optB88-vdW//r2SCAN+rVV10 run on clean W(110), reaction [S]* + Si2Cl6 → Cl* + [S]Si(SiCl3)Cl2* at a full inhibitor layer of butanethiol (bound by BuSH → C4H9* + S* + ½ H2; 2.7 per nm²), slab cell with a surface area of 1.48 nm² (remark: not checked against measurements; an unconfirmed saddle) finished: transition-state level, with the zero of energy at the separated reactants = -0.01 eV, ΔE‡ (from the adsorbed state) = 0.85 eV
ωB97M-V without VV10//ωB97X-D3(BJ) run on gaseous SnMeF, name: fluoro(methyl)tin (remark: not checked against measurements) finished: mean static electronic polarizability ⟨α⟩ = 8.39 Å³
HSE run on rutile SnO2 (P42/mnm), Sr on Sn's site finished: zero-phonon transition energy for electron capture by the q = -1 defect = 1.73 eV, reorganisation energy λ for electron capture by a centre of charge -1 = 1.32 eV, mean phonon energy E_ph for capture of an electron by the -1 charge state = 48 meV, lower bound on the electron–phonon coupling strength (Huang–Rhys S) for electron capture at defect charge -1 = 27.3, classical energy barrier to non-radiative electron capture by the defect in charge state -1 = 0.03 eV
scalar-relativistic PBE0 run on pair of neutral Ca and Pb atoms in vacuum, lowest electronic state found, head-on collision, vs. center-of-mass energy (remark: not checked against measurements; lacks spin-orbit coupling, which matters here) finished: minimum internuclear distance at a collision energy of 1 eV = 2.298 Å, minimum internuclear distance at a collision energy of 3 eV = 2.121 Å, minimum internuclear distance at a collision energy of 10 eV = 1.802 Å, minimum internuclear distance at a collision energy of 30 eV = 1.497 Å, minimum internuclear distance at a collision energy of 100 eV = 1.170 Å